DFT results

At the r2SCAN molecular dynamics level, the recoil ejection of HfCl4 from the surface of amorphous HfO2 slab, bare before O was replaced by 2 Cl at 2.5 per nm² (outward-normal kick to the whole HfCl4 group incl. shared ligands, 2 Hf-O and 4 Cl-Hf bonds to the surface, Hf 2.38 Å below the highest atom, 1.19 nm² cell, 0 K, one trajectory, 12.88 eV recoil) (remark: may be off, as the trajectory didn't conserve energy well; a learned potential made the glass) shows a Δz of HfCl4 at 20.04 fs of 0.54 Å, a Δz of HfCl4 at 41.04 fs of 1.01 Å, a Δz of HfCl4 at 71.04 fs of 1.54 Å, a Δz of HfCl4 at 107.04 fs of 2.02 Å, a Δz of HfCl4 at 155.04 fs of 2.52 Å and a Δz of HfCl4 at 215.04 fs of 3.00 Å.